Computed values

GGA-PBEsol gives Ag4 Au5 (I4/mmm) a mean atomic volume of 16.8 Å³ per atom.
SevenNet-l3i5 (machine-learned potential) predicts that N2 O3 Sc6 (C2/m) has a mean atomic volume of 12.5 Å³ per atom.